Simulation summary

Ti2V2GeSi in P4mm, Nb substituting for V, 1 in 8 by PET-OMat-S (machine-learned potential) -> energy of substitution 0.37 eV
CNVZr(11-20) surface in R-3m, 7.7 Å thick by DFT-r2SCAN -> avg. NN distance rNN 2.040 angstrom, vertical distance between the film's topmost and bottommost nuclei 6.332 angstrom, min. internuclear distance 1.897 angstrom
Nb₂Pd₉Pt in P4/mmm by MS0 -> D(E) averaged from about 0.4 eV below to about 0.4 eV above EF 0.450 states/eV per atom
MgS₂Zn in P3m1 by HSEsol -> calculated band gap Eg 3.57 eV
Ba2AuCu in Amm2, (010) surface, 9.1 Å film by DFT-HSE06 -> calculated band gap Eg 0.00 eV
Al₂IrLa(0 0 1) surface in Cmcm, 7.3 Å thick by vdW-DF-C09 (remark: doubtful: it includes the strain energy of another functional's geometry) -> surface energy γ 1.70 J/m²
Al₄Ni₂PtRu in P4mm, neutral Al vacancy (V_{Al}) (next to 6 Al, 4 Ni and 4 Pt), 32-atom supercell by DFT-PBEsol -> D(E) averaged from about 0.4 eV below to about 0.4 eV above EF 0.404 states/eV per atom
NbVMo3 in Cmcm by SG4 (remark: doubtful: it includes the strain energy of another functional's geometry) -> formation energy -0.10 eV atom⁻¹